Calculated properties

Formula & Symmetry & Theory & Frequency of the lowest Γ-point optical mode (negative values denote imaginary frequencies) [cm^-1] \\
\hline
Cs$_{2}$GeI$_{4}$ & I4/mmm & PBEsol & 30.93 \\